DFT results

InGaZnO4 (amorphous, low density, 5.53 g/cm³), O atom (bonded to 1 Ga and 3 Zn; 3.59 Å from the defect) at an O vacancy holding one H (charge -1; as H on metal; the missing O was bonded to 1 Ga and 2 Zn; nearest metals Zn at 1.8 Å, Zn at 2.5 Å, Ga at 2.7 Å, Zn at 3.4 Å and Ga at 3.8 Å) by r²SCAN (remark: such values missed their lab check; a learned potential made the glass; metals trap two of the electrons, and in HSE06 such forms are almost never as stable as charge +1) => quadrupole coupling C_Q of ¹⁷O 1.83 MHz, field-gradient asymmetry η 0.85